First-principles data

We ran r2SCAN on In2Co4SrGe4 (space group I-42m, No. 121) and found that its Co quadrupolar coupling magnitude is 41.2 MHz, its highest NQR transition frequency for Co is 8.84 MHz, its zz component of the In electric-field-gradient tensor in its principal axis system is -20.1 ×10²¹ V/m², its asymmetry parameter of the electric field gradient at In is 0.63, its In quadrupolar coupling magnitude is 375 MHz and its highest NQR transition frequency for In is 60.4 MHz. We ran r2SCAN on the 99Ru Mössbauer effect in Ru3Ni3Nb2 (space group Pmmm, No. 47) and found that its mean isomer shift δ with respect to metallic ruthenium is 0.03 mm/s. We ran r2SCAN on InV8Nb3 (space group P3m1, No. 156) and found that its theoretical band gap Eg is 0.0 eV. When SrSiTeO6 (space group P-31c, No. 163) is calculated with r2SCAN, the electron effective mass is 0.59 m0.